## BaLa2TeO7 in P21/c
r²SCAN results
bulk modulus B_0: 94 GPa

## Hg2PuCl8 in P-1
r²SCAN+rVV10 results
electron effective mass at 8° from the normal to the bc plane: 10 m0
effective electron mass along a direction 7° from [010]: 32 m0
electron mass 5° off the c-axis: 48 m0

## HfNiPtCu in I-4m2
r²SCAN results
density of states at the Fermi level with spin-orbit coupling: 0.37 per eV per atom
cohesion energy calculated with SO coupling: 5.55 eV/atom

## La2Pd8As in Amm2
r²SCAN results
bulk modulus B_0: 125 GPa